Task: estimate the r2SCAN with HSE06 band edges result for Sb on the Si site (Sb_Si) in ordered Ge₀.₂₅Si₀.₇₅ (P4̄m2) (ordered alloy, Wyckoff 2g, site coordination 2 Si + 2 Ge, d_avg = 2.38 Å, optimal growth for incorporation on this site, Δμ(Sb) = 0 eV and Δμ(Si) = 0 eV vs. the pure elements) (remark: not checked against measurements).
Answer: formation energy with Fermi level at valence band top (charge +1) 0.15 eV and formation energy with Fermi level in mid gap 0.61 eV

Q: What does transition-state theory on r2SCAN+rVV10 give for the reaction Si-Si + H2O → Si-OH + H-Si of one molecule with one Si-Si bond in silicon-rich hydrogenated amorphous silicon nitride (SiN:H) with 13% H (modelled as Si52N56H16) (at one 2.26 Å bond picked for a low transition state, with the attacked Si bonded to 3 N and 1 Si, and the leaving Si to 3 N and 1 Si at angles of 96°, 109° and 122° to the bond) (remark: not checked against measurements; the glass is a bond-switching model; the highest of 2 saddles; no tunnelling or back reaction)?
A: The log10 of the prefactor in s⁻¹ (including the zero-point term, 900 °C) is 13.5.

Task: estimate the ωB97X-D3(BJ) result for gaseous WF6(SMe2) (name: (dimethyl sulfide)hexafluorotungsten).
Answer: shortest W-F distance (center to ligand) 1.858 Å, longest W-F distance (center to ligand) 1.875 Å, W-S distance 2.669 Å, smallest F-W-F angle 77 degrees, largest F-W-F angle 150 degrees and smallest F-W-S angle 72 degrees

Q: What does DFT-HSE06 give for a vacancy of Si in 4H-SiC (P63mc) (on the hexagonal site of Si, net spin 2 μB at charge 0 and 3 μB at charge -1, in a metastable form at charge 0) (remark: may be a broken-symmetry spin state; such energies were too low in their lab check)?
A: The vertical emission energy if radiative (electron capture at charge 0) is 1.66 eV, the vertical photoionization energy (electron release from charge -1) is 2.14 eV, the vertical emission energy if radiative (hole capture at charge -1) is 1.00 eV and the vertical photoionization energy (hole release from charge 0) is 1.48 eV.